Simulation summary

compound & symmetry & case & functional & remark & theoretical band gap [eV] & measured \\
\hline
BaCdH$_4$F$_8$ & F222 & - & DD-PBE0 & - & 11.2 & - \\
perovskite potassium zinc fluoride & Pm$\bar{3}$m & under biaxial strain of +2.4% in the (110) plane & GW (G0W0@PBE) & - & 7.4 & - \\
C12H12N2Te2 & P-1 & at 4 GPa & rVV10 & doubtful: the cell isn't fully relaxed & 0.9 & - \\
CoIrPt$_4$Al$_8$ & C2/m & under biaxial strain of -1.6% in the (010) plane & r²SCAN & - & 0.0 & - \\
NiIr$_2$Cu$_3$ & Pmmm & - & HSE & - & 0.0 & - \\
Al2B6N5P3 & P3m1 & - & GFN1-xTB (tight binding) & - & 0.0 & - \\
ordered In$_{0.5}$Al$_{0.5}$As & P3m1 & - & GW (G0W0@HSE06) & - & 1.7 & - \\
CsRbIrCl4Br2 & I-4m2 & +1.2% biaxial strain in the (001) plane & optB88-vdW & - & 0.0 & - \\
ordered AlP$_{0.5}$As$_{0.5}$ & R3m & - & mBJ & - & 2.1 & - \\
vanadium(V) oxide & Pmma & in the Ta$_2$O$_5$ lattice & r²SCAN & - & 0.0 & unstrained V2O5 (Pmmn): band gap 2.3 eV \\
Ba$_3$C & Cmme & - & HSE & - & 0.0 & - \\
Sr2CdSeO6 & Fm-3m & on the lattice of Ba2CdSeO6 & HSE & - & 1.7 & - \\